Co(tmeda)(C2H4)Cl adsorbed on Co(0001), tmeda: tetramethylethylenediamine; rev-vdW-DF2 (remark: a bond is so stretched that an adsorbate may be little more than its pieces; some starts fell apart, so it may be short-lived); Co-Cl bond length within the adsorbate 2.33 Å